First-principles data

- BaPtH2 (R-3m): GGA-PBEsol (remark: doubtful: it relaxed to a cell whose proportions differ from the given one's by over 8%) calculated band gap 1.75 eV